First-principles data

According to GGA-PBEsol, zinc-blende CdTe in F-43m (+2.4% uniaxial strain along [110], other dimensions held) has a strain energy per atom of 3.526 meV atom⁻¹ and a σ_uniaxial (tensile > 0) of 1.473 GPa.